Calculated properties

compound; system; functional; remark; base-10 logarithm of the uptake rate on Cu(111) relative to SiO2 at 150 °C
pair of bare Cu(111) and, as its reference, amorphous SiO2 with 4.1 OH/nm²; "initial uptake of tetrakis(tert-butoxo)hafnium after the inhibitor (dimethylamino)trimethylsilane (100 Pa; a full layer wherever it stays), under 10 Pa of precursor"; transition-state theory on rev-vdW-DF2//r²SCAN+rVV10 (no better than guessing on published processes); "this method missed its lab check on sticking probabilities; first steps on ideal surfaces, not a film's selectivity; one patch of a glass that a learned potential made; the slab has a lower form; this approach missed its lab check on selectivity; uptake on SiO2 is rough"; 29.2